Calculated properties

Task: estimate the HSE06 hybrid DFT result for NpSn3 in P4/mmm (+1.5% biaxial strain in (100), no Poisson relaxation).
Answer: magnetization M 0.00 Bohr magnetons per atom

Task: estimate the HLE17 result for CrAlF6 in P4/mmm (ordering with P4/mmm symmetry, 67% of pairs unlike).
Answer: magnetization M 0.38 Bohr magnetons per atom

Q: What does HSE12s give for Sc4PtCo2Ga in R-3m?
A: The magnetization M is 0.30 Bohr magnetons per atom.

Q: What does HSE06 hybrid DFT give for Fr2Ni2Br3Cl3 in R-3m (fixed Fr2Pd2Br3Cl3 cell)?
A: The magnetization M is 0.40 Bohr magnetons per atom.

Task: estimate the PBEsol+SOC result for Fe2Se3 in R-3.
Answer: magnetization M 0.37 Bohr magnetons per atom

Task: estimate the DFT (PBEsol) result for ZnNi5 in Cmmm.
Answer: magnetization M 0.31 Bohr magnetons per atom

Task: estimate the DFT (PBEsol) result for Fe3N8 in R-3m (uud state).
Answer: magnetization M 0.10 Bohr magnetons per atom

Q: What does AM05 give for Co3Pt4Cu5 in P3m1?
A: The magnetization M is 0.46 Bohr magnetons per atom.